{"formula": "CrIr₃", "sg": "Pm3̄m", "xc": "DFT-r2SCAN", "fractional change in magnetic moment per fractional change in volume": 2.19, "bulk modulus [GPa]": 314}